Crystal  System  Theory  Remark  Initial-state contribution to the O 1s binding energy shift from the average over O atoms in the defect-free film [eV]  ΔEB(O 1s, initial state) with respect to the same site in the defect-free cell [eV]
reduced-density amorphous InGaZnO₄ (ρ = 5.24 g cm⁻³)  O atom (bonded to 1 In and 2 Zn; 3.60 Å from the defect) at an O vacancy (charge 0; the missing O was bonded to 1 Ga and 3 Zn; nearest metals Ga at 1.6 Å, Zn at 1.7 Å, Zn at 2.5 Å, Zn at 2.6 Å and Zn at 3.7 Å)  r2SCAN  not checked against measurements; a learned potential made the glass; with the core hole its sign may differ  -0.53  0.22